Formula  System  Method  Remark  Length of the C–N bond in the adsorbed state [Å]  Length of the N–Si bond in the adsorbed state [Å]  d_max(Si-H) within the adsorbate [Å]
SiH3N(CH3)2 adsorbed on (100)-oriented, Co/Si-terminated CoSi after prior adsorption of 8.5 Cl atoms per nm²  1.17 nm² cell  rev-vdW-DF2  the surface itself rearranges  1.45  1.74  1.50